- ScRh3B (space group R-3m, No. 166): optB88-vdW electronic density of states near the Fermi level (within about 0.4 eV) 0.529 states/eV per atom
- Au2Bi (space group Fd-3m), neutral Bi-on-Au antisite, 24-atom cell: GGA-PBEsol (remark: doubtful) electronic density of states near the Fermi level (within about 0.4 eV) 0.364 states/eV per atom
- GaBSb2 (space group P3m1), Pb substituting for Ga, 25% Pb: GGA-PBEsol electronic density of states near the Fermi level (within about 0.4 eV) 0.228 states/eV per atom
- EuB6 (space group Pm-3m): r²SCAN electronic density of states near the Fermi level (within about 0.4 eV) 0.713 states/eV per atom, spin polarisation in the vicinity of the Fermi level 93.97 %, maximum site-projected spin moment 6.431 μB